Crystal; Symmetry; System; Method; Remark; Result
rock-salt plutonium monoantimonide (001) surface; -; 12.3 Å thick; optPBE-vdW; -; E_surf 0.76 J/m2
HfSnSe2Te2; C2/m; -; TM; -; DOS near EF (about ±0.2 eV) 0.408 states/eV per atom
ZrTa2Ge6; C222; -; PET-MAD-S 1.6 (machine-learned potential); -; cell volume per atom 16.7 Å³/atom
Mg4LaY; F-43m; Hf_Y, substituted fraction x = 1/8; MS0; doubtful: it includes the strain energy of another functional's geometry; substitution energy E_sub 1.64 eV